Simulation summary

1. Ti(NMe2)4 adsorbed on hydroxylated bixbyite Y2O3(111), with 3.1 bridging OH per nm², coverage 0.52 per nm², intact: r²SCAN+rVV10 shortest bond from adsorbate N to surface Y 2.58 Å, shortest bond from adsorbate Ti to surface O 2.02 Å, largest change in Ti-N bond length on adsorption 0.124 Å, largest change in C-N bond length on adsorption 0.025 Å